Calculated properties

According to a collision-limit estimate on r2SCAN-D4//PBE0-D3(BJ), the gas-phase reaction Ti(SiMe3)(OMe)3 → Ti(OMe)3 + SiMe3 (remark: not checked against measurements) has a log10 of an upper bound on the high-pressure rate constant in s⁻¹ (200 °C) of -1.8, a log10 of an upper bound on the high-pressure rate constant in s⁻¹ (300 °C) of 2.0 and a log10 of an upper bound on the high-pressure rate constant in s⁻¹ (400 °C) of 4.7. According to a collision-limit estimate on ωB97M-V//PBE0-D3(BJ), the gas-phase reaction Rh(Me-amd)(CO)2 → Rh(Me-amd)(CO) + CO (Me-amd: N,N'-dimethylacetamidinato) (remark: not checked against measurements) has a log10 of an upper bound on the high-pressure rate constant in s⁻¹ (300 °C) of 0.4. According to a collision-limit estimate on r2SCAN-D4//PBE0-D3(BJ), the gas-phase reaction ZnMePh → ZnMe + Ph (remark: not checked against measurements) has a log10 of an upper bound on the high-pressure rate constant in s⁻¹ (200 °C) of -17.2, a log10 of an upper bound on the high-pressure rate constant in s⁻¹ (300 °C) of -11.0 and a log10 of an upper bound on the high-pressure rate constant in s⁻¹ (400 °C) of -6.6.